Calculated properties

Crystal & Space group & System & Theory & Remark & Result \\
\hline
In2WO4 & P212121 & (001) surface & r²SCAN+rVV10 & perhaps lowered by a distortion & surface energy 0.45 J/m2 \\
Na2SiO3 & Cmc21 & interstitial H & derived from HSE06, and from the study of a defect (r²SCAN, against HSE06's band edges) & - & formation energy of H⁺ at hydrogen's donor level 2.68 eV \\
NiPtCuIn & Pmmm & - & r2SCAN & - & net magnetic moment 0.00 μB/atom \\
CdF2·H2O & C2 & - & r²SCAN+rVV10 & - & density 4.47 g/cm³; cohesive energy 3.52 eV/atom \\
sudburyite (PdSb) & P63/mmc & (10-10) surface & RPBE & - & adsorption energy of O by RPBE 1.54 eV; adsorption energy of OOH by RPBE 3.85 eV; adsorption energy of O less that of OOH by RPBE -2.30 eV \\
OsZrTe(110) & F-43m & - & r2SCAN & on (110), C next to Os, H to Os and Zr & energy of CH4's fragments side by side in r2SCAN -0.71 eV \\
Hf2CN & R-3m & (10-14) surface & r2SCAN & - & work function 2.67 eV \\
Al2Ir3Ru2ZrHf2LiSi(10-14) & P3m1 & - & r2SCAN & may be polar & surface energy 2.21 J/m2 \\
K2TiO4 & C2/c & - & HSE06 & - & computed band gap 4.98 eV \\
ordered MgSe0.5S0.5 & R-3m & - & r²SCAN+rVV10 & - & net magnetic moment 0.00 μB/atom \\
Nb7C6Sb2 & P-3m1 & - & r2SCAN & - & formation energy -0.55 eV/atom \\
AlSr3Sb3 & Cmce & - & r²SCAN+rVV10 & - & net magnetic moment 0.00 μB/atom \\